DFT results

HSE06 with spin–orbit coupling run on ordered Mg0.5Hg0.5Se in #8, conduction-band electrons finished: Seebeck coefficient α for a doping density of 1e+18/cm³ at 600 K = -336 μV/K, Seebeck coefficient α for a doping density of 1e+19/cm³ at 600 K = -156 μV/K, Seebeck coefficient α for a doping density of 1e+20/cm³ at 600 K = -49 μV/K